DFT results

CCl3F3Si (space group C2/m) by DFT (LDA) (remark: doubtful: it includes the strain energy of another functional's geometry) → heat of formation -1.55 eV per atom
MnFePtNi (space group Imm2) by optB88-vdW (remark: doubtful: it includes the strain energy of another functional's geometry) → heat of formation -0.11 eV per atom
ScIr2Ga4 (space group R-3m) by DFT (PBEsol) → heat of formation -0.63 eV per atom
TaNbSe5 (space group P4/nmm) by DFT (LDA) (remark: doubtful: it includes the strain energy of another functional's geometry) → heat of formation -0.30 eV per atom